Computed values

* Li2Mn3O(BO3)2 [Cc]: r2SCAN E_f -2.25 eV/atom
* NiFe2SnS6 [P-3m1]: r2SCAN E_f -0.49 eV/atom
* Sr3Ti2Ge3O11 [Cmmm]: r2SCAN E_f -2.65 eV/atom
* CaZn(CO3)2 [R32]: HSE06 E_f -1.89 eV/atom